1. Os(OH)$_{3}$⁻ formation through loss of neutral OH in DEA to gaseous Os(OH)$_{4}$: CCSD(T)//ωB97X-D3(BJ) (remark: not checked against measurements; a ground state's spin is unsure) thermochemical reaction threshold ΔE(0 K) 1.80 eV
2. gas-phase dissociative ionization e⁻ + Si(OMe)3(OEt) → Si(OMe)2(OEt) + OCH3⁺ (rearranged) + 2 e⁻: PBE0-D3(BJ)//ωB97X-D3(BJ) (remark: not checked against measurements) thermochemical reaction threshold ΔE(0 K) 12.39 eV
3. GaBr$_{3}$⁻ formation through loss of neutral C$_{2}$H$_{4}$ in DEA to gaseous GaBr$_{3}$(C$_{2}$H$_{4}$): B2GP-PLYP-D3(BJ)//ωB97X-D3(BJ) (remark: not checked against measurements) thermochemical reaction threshold ΔE(0 K) -1.55 eV
4. the gas-phase ion-pair formation e⁻ + AuCl(CO) → Au(CO)⁺ + Cl⁻ + e⁻: PBE0-D3(BJ)//ωB97X-D3(BJ) (remark: not checked against measurements) thermochemical reaction threshold ΔE(0 K) 8.72 eV
5. gas-phase dissociative ionization e⁻ + tmeda → (CH3)2NCHCH2N(CH3)2 + H⁺ + 2 e⁻, parent molecule: tetramethylethylenediamine: B2GP-PLYP-D3(BJ)//ωB97X-D3(BJ) (remark: this method's mean absolute error is over its lab check's limit) thermochemical reaction threshold ΔE(0 K) 17.27 eV
6. the gas-phase ion-pair formation e⁻ + AlCl2(NEtMe) → AlCl2⁻ + NEtMe⁺ (rearranged) + e⁻: CCSD(T)//ωB97X-D3(BJ) (remark: not checked against measurements) thermochemical reaction threshold ΔE(0 K) 6.93 eV
7. gas-phase dissociative ionization e⁻ + B(OEt)2 → B(OEt)⁺ + OEt + 2 e⁻: r2SCAN-D4//ωB97X-D3(BJ) (remark: not checked against measurements; a structure keeps a stray imaginary mode) thermochemical reaction threshold ΔE(0 K) 12.18 eV
8. gas-phase DEA channel InCl(NH$_{3}$) + e⁻ → In(NH$_{3}$)⁻ (as loosely bound fragments) + Cl: ωB97M-V//ωB97X-D3(BJ) (remark: not checked against measurements) thermochemical reaction threshold ΔE(0 K) 4.46 eV
9. electron-induced loss of a singly charged chlorine cation from gas-phase TaCl$_{5}$(PH$_{3}$) leaving neutral TaCl$_{4}$(PH$_{3}$) and 2 free electrons: PBE0-D3(BJ)//ωB97X-D3(BJ) (remark: not checked against measurements) thermochemical reaction threshold ΔE(0 K) 16.62 eV
10. gas-phase dissociative electron attachment e⁻ + Zr(iPr)(OMe)3 → Zr(OMe)3 + iPr⁻: PBE0-D3(BJ)//ωB97X-D3(BJ) (remark: not checked against measurements) thermochemical reaction threshold ΔE(0 K) 2.94 eV
11. dissociative electron ionisation of an isolated AlBr$_{3}$(C$_{2}$H$_{4}$) molecule into AlBr$_{3}$⁺, neutral C$_{2}$H$_{4}$ and 2 outgoing electrons: CCSD(T)//ωB97X-D3(BJ) (remark: not checked against measurements) thermochemical reaction threshold ΔE(0 K) 11.02 eV
12. gas-phase ion-pair formation e⁻ + TaEt → Ta⁺ + C2H5⁻ + e⁻: CCSD(T)//ωB97X-D3(BJ) (remark: not checked against measurements; an atom's spin-orbit lowering may be too small) thermochemical reaction threshold ΔE(0 K) 10.14 eV
13. the gas-phase dissociative electron attachment e⁻ + Si(CH2SiMe3)F3 → Si(CH2SiMe3)F2⁻ + F: PBE0-D3(BJ)//ωB97X-D3(BJ) (remark: not checked against measurements) thermochemical reaction threshold ΔE(0 K) 5.19 eV
14. gas-phase dissociative electron attachment e⁻ + ZnCl2(OMe2) → ZnCl2⁻ + Me2O: ωB97M-V//ωB97X-D3(BJ) (remark: not checked against measurements) thermochemical reaction threshold ΔE(0 K) -0.37 eV
15. gas-phase electron-impact dissociative ionization B(NH$_{3}$) + e⁻ → B⁺ + NH$_{3}$ + 2e⁻: r2SCAN-D4//ωB97X-D3(BJ) (remark: not checked against measurements; the neutral has a lower form) thermochemical reaction threshold ΔE(0 K) 9.50 eV
16. gas-phase ion-pair formation e⁻ + n-C4H10 → C2H5⁺ + C2H5⁻ + e⁻, parent molecule: butane: ωB97M-V//ωB97X-D3(BJ) (remark: not checked against measurements) thermochemical reaction threshold ΔE(0 K) 11.93 eV
17. polar dissociation of an isolated IrO$_{3}$ molecule to IrO$_{2}$⁺ and O⁻ by electron impact: B2GP-PLYP-D3(BJ)//ωB97X-D3(BJ) (remark: not checked against measurements; the double hybrid and the other functionals disagree; spin-contaminated) thermochemical reaction threshold ΔE(0 K) 12.44 eV
18. dissociative ionization of gaseous PtCl by electron impact to form Pt⁺ + Cl + 2 e⁻: CCSD(T)//ωB97X-D3(BJ) (remark: not checked against measurements) thermochemical reaction threshold ΔE(0 K) 12.11 eV
19. gas-phase ion-pair formation e⁻ + SiMe2(NHMe) → SiMe2⁻ + NHMe⁺ (rearranged) + e⁻: CCSD(T)//ωB97X-D3(BJ) (remark: not checked against measurements) thermochemical reaction threshold ΔE(0 K) 8.65 eV
20. gas-phase dissociative ionization e⁻ + Ni(MeCp)(allyl) → Ni(MeCp) + allyl⁺ + 2 e⁻: r2SCAN-D4//ωB97X-D3(BJ) (remark: not checked against measurements) thermochemical reaction threshold ΔE(0 K) 11.88 eV
21. AlHBr⁻ + H dissociation channel of electron attachment to an isolated AlH$_{2}$Br molecule: B2GP-PLYP-D3(BJ)//ωB97X-D3(BJ) (remark: not checked against measurements) thermochemical reaction threshold ΔE(0 K) 1.84 eV
22. gas-phase dissociative attachment (e + Sn(SiH$_{3}$) → SiH$_{3}$ + Sn⁻): CCSD(T)//ωB97X-D3(BJ) (remark: not checked against measurements) thermochemical reaction threshold ΔE(0 K) 0.88 eV
23. gas-phase dissociative ionization e⁻ + ZrMeCl2 → ZrCl2⁺ + CH3 + 2 e⁻: ωB97M-V//ωB97X-D3(BJ) (remark: not checked against measurements) thermochemical reaction threshold ΔE(0 K) 10.37 eV
24. polar dissociation of an isolated NiHBr molecule to NiH⁺ and Br⁻ by electron impact: ωB97M-V//ωB97X-D3(BJ) (remark: not checked against measurements) thermochemical reaction threshold ΔE(0 K) 8.10 eV
25. gas-phase ion-pair formation e⁻ + Mo(NtBu)2Cl2 → Mo(NtBu)Cl2⁻ + NtBu⁺ (rearranged) + e⁻: ωB97M-V//ωB97X-D3(BJ) (remark: not checked against measurements; a ground state's spin is unsure) thermochemical reaction threshold ΔE(0 K) 8.59 eV
26. gas-phase dissociative ionization e⁻ + InCl2(OtBu) → InCl(OtBu) + Cl⁺ + 2 e⁻: PBE0-D3(BJ)//ωB97X-D3(BJ) (remark: not checked against measurements) thermochemical reaction threshold ΔE(0 K) 16.62 eV
27. gas-phase dissociative ionization e⁻ + AlH(SiMe3) → AlH⁺ + SiMe3 + 2 e⁻: r2SCAN-D4//ωB97X-D3(BJ) (remark: not checked against measurements) thermochemical reaction threshold ΔE(0 K) 9.69 eV
28. gas-phase dissociative ionization e⁻ + SiH2(OtBu) → SiH2⁺ + OtBu + 2 e⁻: r2SCAN-D4//ωB97X-D3(BJ) (remark: not checked against measurements) thermochemical reaction threshold ΔE(0 K) 12.78 eV
29. electron-attachment-induced cleavage of vapor-phase NiCl$_{2}$(NH$_{3}$) into neutral NiCl(NH$_{3}$) and the atomic chlorine anion: r2SCAN-D4//ωB97X-D3(BJ) (remark: not checked against measurements) thermochemical reaction threshold ΔE(0 K) 0.01 eV
30. gas-phase dissociative ionization e⁻ + AuCl(CNMe) → AuCl + CNMe⁺ + 2 e⁻, CNMe: methyl isocyanide: CCSD(T)//ωB97X-D3(BJ) (remark: not checked against measurements) thermochemical reaction threshold ΔE(0 K) 14.08 eV
31. gas-phase dissociative ionization e⁻ + BBr3(OMe2) → BBr2(OMe2)⁺ + Br + 2 e⁻: CCSD(T)//ωB97X-D3(BJ) (remark: not checked against measurements) thermochemical reaction threshold ΔE(0 K) 9.38 eV
32. electron-induced loss of a singly charged fluorine cation from gas-phase SnF$_{3}$Cl leaving neutral SnF$_{2}$Cl and 2 free electrons: B2GP-PLYP-D3(BJ)//ωB97X-D3(BJ) (remark: not checked against measurements) thermochemical reaction threshold ΔE(0 K) 21.90 eV